DFT results

DFT (r2SCAN) predicts that MgCd3Hg4Se8 [C2] (remark: doubtful: it includes the strain energy of another functional's geometry) has a formation energy referenced to the C2/c phases of MgHgSe2 and CdHgSe2 of 0.972 meV/atom.